Simulation summary

r²SCAN+rVV10 run on RbGeI3 (space group Pnma) finished: Ge NQCC (absolute value) = 12.7 MHz, highest Ge NQR frequency = 2.11 MHz